With DFT (PBE), we obtain for a V_Rh⁰ center (site 1 of 3) in RuRhAl2 (Pm) (24-atom simulation cell) a mean outward shift of the defect site's first shell of neighbours of -0.035 Å and a largest shift of a host atom of 0.048 Å. Calculations on Ga4N3Cl3 (Cm) with MACE-MPA-0+D3(BJ) (machine-learned potential) yield a shear modulus (Hill average) of 17.16 GPa, a Young's modulus (Hill average) of 44.32 GPa and a Poisson's ratio (Hill average) of 0.291. With GLLB-SC, we obtain for a sheet of WMoS2Te2 (Cm) (2 layers) an electron effective mass of 0.48 electron masses. With r2SCAN+SOC, we obtain for the SrRu2As2 (100) surface (I4/mmm) (d_slab = 8.3 Å) a density of states within about 0.2 eV of the Fermi level of 0.756 states/eV per atom. With SevenNet-l3i5+D3(BJ) (machine-learned potential), we obtain for a sheet of SbAsP2 (P1) (2 layers) a cleavage energy of 0.8 J/m². Calculations on a Sb_Se center (site 1 of 2) in Cd5S3Se2 (R3m) (dopant: Sb, 12.5%) with mBJ (remark: doubtful: the moment doesn't fit the electron count, so bands are partly filled on this k-mesh) yield a net spin moment of the cell of 0.778 μB and a largest spin moment on one atom of 0.227 μB. Calculations on the α-Ga2O3 (0001) surface (d_slab = 4.5 Å) with HSE06@PBE yield a computed band gap of 4.1 eV. Experiment gives bulk Ga2O3 (α, corundum, R-3c) a band gap of 5.1 eV. Calculations on a freestanding sheet of Sb2Te3 (R-3m) (3-layer) with DFT-LDA yield a cleavage energy of 0.3 J/m². Calculations on orthorhombic TiNiSi with DFT (r2SCAN) yield a density of states within about 0.4 eV of the Fermi level of 0.468 states/eV per atom. With HSEsol, we obtain for a Ge_Al center in w-AlN (+2.4% (0001) epitaxial strain, dopant fraction 1/36) (remark: doubtful) a net spin moment of the cell of 1 μB. Calculations on the body-centered cubic W (311) surface (d_slab = 6.7 Å) with revPBE (remark: doubtful: it includes the strain energy of another functional's geometry) yield a surface energy of 3.9 J/m². Experiment gives W (Im-3m) a mean surface energy of 2.9 J/m². Calculations on rock-salt SrO (Fm-3m) with mBJ yield a computed widest gap near the Fermi level of 4.918 eV and a computed gap between filled and empty levels of 4.918 eV. As measured, it has a band gap of 5.7 eV. Calculations on Ge5Si (P2_1) with DFT (PBEsol) yield a lattice constant a of 5.639 Å, a lattice constant b of 5.639 Å and a lattice constant c of 8.912 Å. Calculations on the rock-salt LiI (110) surface (d_slab = 8.5 Å) with DFT (r2SCAN) yield an electron affinity of 1.8 eV. As measured, LiI (Fm-3m) has an electron affinity of 1.4 eV. With MACE-MPA-0 (machine-learned potential), we obtain for ScNbGa2Sb2 (Amm2) a lowest optical phonon at the zone centre (negative if imaginary) of 73.75 cm⁻¹. Calculations on half-Heusler NbRuSb with DFT (PBE) yield a volume of 20 Å³ per atom. Calculations on AlGa3 (Pm-3m) with rVV10 (remark: doubtful: it includes the strain energy of another functional's geometry) yield an energy of mixing from Al and Ga in the Fm-3m structure of 54.03 meV/atom. Calculations on a freestanding sheet of In2GaSe2S (Cm) (1 ML) with PBE+D3 (remark: doubtful) yield an ionization energy of 5.8 eV. With LAK, we obtain for TiO2 (Pnma) (remark: doubtful: it includes the strain energy of another functional's geometry) a formation energy of -3.3 eV per atom. When TiO2 (phase not stated) is measured, the formation enthalpy is -944 kJ/mol, or -3.261 eV/atom (298 K). Calculations on the ZrWTe8 (110) surface (P422) (d_slab = 18.3 Å) with DFT (PBE) (remark: doubtful: it includes the strain energy of another functional's geometry) yield a surface energy of 0.2 J/m². With DFT-LDA, we obtain for the Na4MgTe2Cl2 (100) surface (I4/mmm) (d_slab = 11.8 Å) (remark: doubtful: it includes the strain energy of another functional's geometry) a surface energy of 0.2 J/m². With PBE+D3(BJ), we obtain for a Br_Se center (site 1 of 4) in TaNbS2Se2 (P3m1) (dopant: Br, 8.33%) a lattice constant a of 3.359 Å, a lattice constant c of 24.08 Å, a mean distance from the doped site to its 3 nearest neighbours of 2.646 Å and a change in volume per atom of 0.609 %. With revPBE, we obtain for Ta2Si3C5 (P3m1) a density of states within about 0.4 eV of the Fermi level of 0.233 states/eV per atom. Calculations on a freestanding sheet of InOBr (Pmmn) (2-layer) with HSE06@PBE yield an ionization energy of 8.0 eV. Calculations on Fe substituting for Ga (next to 2 As and 2 Sb) in Ga3As2Sb (Imm2) (16.7% Fe) with DFT (PBEsol) yield a lattice constant a of 4.002 Å, a lattice constant b of 12.26 Å, a lattice constant c of 5.892 Å, a mean distance from the doped site to its 4 nearest neighbours of 2.406 Å and a change in volume per atom of -2.718 %. With DFT (PBEsol), we obtain for the CrFe4 (100) surface (C2/m) (d_slab = 17.2 Å) a density of states within about 0.2 eV of the Fermi level of 0.931 states/eV per atom, a spin polarisation near the Fermi level of 16.73 % and a largest spin moment on one atom of 2.472 μB. With DFT (PBEsol), we obtain for the CoCuSi2 (010) surface (Pmc2_1) (d_slab = 5.6 Å) a mean distance to the nearest neighbour of 2.299 Å, a distance between the film's outermost nuclei of 4.404 Å and a shortest distance between two atoms of 2.286 Å. With PBE+D3(BJ), we obtain for a V_In⁰ center (site 1 of 2) in InS (P-6m2) (32-atom simulation cell) (remark: doubtful) a net spin moment of the cell of 0.423 μB and a largest spin moment on one atom of 0.051 μB. Calculations on the KLiNb2Se4 (11-20) surface (P-3m1) (d_slab = 3.5 Å) with DFT (PBEsol) yield a mean distance to the nearest neighbour of 2.616 Å, a distance between the film's outermost nuclei of 2.936 Å and a shortest distance between two atoms of 2.526 Å. With DFT (r2SCAN), we obtain for HfZrSe2Te2 (P2/m) a density of states within about 0.4 eV of the Fermi level of 0.185 states/eV per atom. With DFT (PBEsol), we obtain for the Mg2SSe (11-20) surface (R-3m) (d_slab = 7.5 Å) an electron affinity of 3.7 eV. Calculations on a Cu_i⁰ center in La3Sc2InN6 (P3m1) (36-atom simulation cell) with DFT (PBE) (remark: doubtful) yield a net spin moment of the cell of 0.346 μB and a largest spin moment on one atom of 0.020 μB.